We ran PBE on Ni4GeSi3 (P2_1) ((001) plane strained biaxially by -4.5%) and found that its electronic density of states near the Fermi level (within about 0.4 eV) is 0.270 states/eV per atom, its strain energy is 20.51 meV atom⁻¹ and its half-trace of the in-plane stress tensor (compression negative) is -5.919 GPa. We ran PBEsol on PtCu3Al8 (C222) (-3% biaxial strain parallel to (100), zero out-of-plane strain) and found that its electronic density of states near the Fermi level (within about 0.4 eV) is 0.380 states/eV per atom and its half-trace of the in-plane stress tensor (compression negative) is -9.764 GPa.